First-principles data

## CoFe(110) slab in Pm-3m, #221, 9.9 Å thick film
EAM (force field) results
specific surface energy: 1.76 J m⁻²

## WC-type NbN(11-20) slab, 4.4 Å thick film
PBE results
electronic DOS in a window of about ±0.2 eV centered on the Fermi energy: 0.781 states/eV per atom

## Al4SnSiO10 in Amm2, #38
MACE-MPA-0 (machine-learned potential) results
formation energy from the elements: -2.79 eV/atom

## Al2GeSiO7(010) slab in Cm, #8, 3.9 Å thick film
PBEsol results
IP: 5.73 eV